Computed values

crystal  symmetry  system  theory  remark  result
SnGeO4  I41md  Ho on Sn's site  r2SCAN with HSE06 band edges  further charges may be stable  emission bandwidth at 300 K for electron capture by a center of charge 0 0.65 eV
alpha-silicon nitride  P31c  H replacing N, site 2a at 0 0 0.29  r2SCAN with HSE06 band edges  further charges may be stable  photoluminescence linewidth at 300 K for recombination of a valence-band hole with the defect in charge state -1 0.74 eV
RhSF  P3m1  F-on-S antisite  r2SCAN+rVV10 with HSE06 band edges  -  emission bandwidth at 300 K for electron capture by a center of charge +1 0.29 eV
Ga₇ScN₈  Cm  N vacancy, site 2a at 0.76 0 0.65  HSE06  further charges may be stable  emission bandwidth at 300 K for electron capture by a center of charge +2 0.55 eV
yttrium gallium garnet (Y₃Ga₅O₁₂)  -  O vacancy  r2SCAN with HSE06 band edges  further charges may be stable  photoluminescence linewidth at 300 K for recombination of a valence-band hole with the defect in charge state +1 0.70 eV
paratellurite (tellurium dioxide)  -  Sn replacing Te  r2SCAN with HSE06 band edges  further charges may be stable  photoluminescence linewidth at 300 K for recombination of a valence-band hole with the defect in charge state -1 0.61 eV
calcium magnesium pyrophosphate  P-1  vanadium replacing Mg  r2SCAN with HSE06 band edges  further charges may be stable  emission bandwidth at 300 K for electron capture by a center of charge +1 0.81 eV
α-aluminum oxide  R-3c  Sb replacing Al  r2SCAN with HSE06 band edges  further charges may be stable  photoluminescence linewidth at 300 K for recombination of a valence-band hole with the defect in charge state 0 0.79 eV
AlGaO₃  R32  Al vacancy  HSE06  -  emission bandwidth at 300 K for electron capture by a center of charge -2 0.78 eV
CdCu₂GeTeSe₃  Cm  Co replacing Cu  r2SCAN+rVV10 with HSE06 band edges  further charges may be stable  photoluminescence linewidth at 300 K for recombination of a valence-band hole with the defect in charge state 0 0.22 eV
ZrLu₂O₅  Cmcm  Hf replacing Lu  r2SCAN with HSE06 band edges  -  photoluminescence linewidth at 300 K for recombination of a valence-band hole with the defect in charge state 0 0.67 eV
Hg₃Rb₂S₄  Ibam  F replacing S  r2SCAN+rVV10 with HSE06 band edges  -  emission bandwidth at 300 K for electron capture by a center of charge 0 0.47 eV
cubic indium(III) phosphide  F-43m  B replacing P  r2SCAN+rVV10 with HSE06 band edges  further charges may be stable  photoluminescence linewidth at 300 K for recombination of a valence-band hole with the defect in charge state -2 0.21 eV
hexagonal boron nitride  -  Sb replacing B  DD-RSH-CAM  -  emission bandwidth at 300 K for electron capture by a center of charge +1 0.67 eV
beta-thorium(IV) chloride  -  interstitial Li atom  r2SCAN+rVV10 with HSE06 band edges  further charges may be stable  photoluminescence linewidth at 300 K for recombination of a valence-band hole with the defect in charge state 0 0.49 eV
RuSi4P4  P1  O on P's site, site 1a at 0.77 0.64 0.56  r2SCAN with HSE06 band edges  further charges may be stable  photoluminescence linewidth at 300 K for recombination of a valence-band hole with the defect in charge state -1 0.50 eV